DFT results

According to DFT (PBE), the (11-20) surface of w-BN in P63mc (6.4 Å film) has an ionization energy of 6.47 eV.
According to DFT-LDA, neutral antisite tin on the silicon sublattice in SnSiO4 in P-42_1m (24-site supercell, all Δμ = 0 relative to the elemental phases) (remark: doubtful: it includes the strain energy of another functional's geometry) has a defect formation enthalpy ΔHf of 2.86 eV.
According to MACE-MPA-0 (machine-learned potential), BiPb2Sb3O6S6 in P1 (remark: doubtful: it relaxed to a cell whose proportions differ from the given one's by over 8%) has an elastic Debye temperature θD of 203.1 K.
According to revPBE, MoAsP in Cm has a calculated bandgap of 0.00 eV.
At the hybrid DFT (HSE06) level, FeCrCs2Cl6 in C2/m shows a maximum local spin moment of 3.608 μB.
At the DFT (PBEsol) level, Cd2AsP3 in C2 shows a calculated largest spacing between adjacent energy levels near the Fermi level of 0.653 eV and a calculated energy gap between occupied and unoccupied states of 0.653 eV.
At the DFT (PBEsol) level, GaLaSrO4 in I4mm shows a lattice constant a of 3.840 Å and a lattice parameter c of 12.48 Å.
At the DFT (PBE) level, a (100)-oriented AlGaTeO6 surface in P-42_1m (t_film = 9.1 Å) shows an E_surf of 1.10 J/m2.